Simulation summary

With ωB97M-V//PBE0-D3(BJ), we obtain for the gas-phase reaction GeH3(OEt) → GeH3 + OEt (remark: not checked against measurements) a BDE at 298 K of 354.6 kJ mol⁻¹, a free energy change ΔG for the reaction at 298 K, 1 bar of 303 kJ mol⁻¹, a free energy change ΔG for the reaction at 500 K, 1 bar of 267 kJ mol⁻¹ and a free energy change ΔG for the reaction at 700 K, 1 bar of 230 kJ mol⁻¹.

Calculations on the gas-phase reaction AsMe2I → AsMe2 + I with r2SCAN-D4//PBE0-D3(BJ) yield a BDE at 298 K of 217.9 kJ mol⁻¹.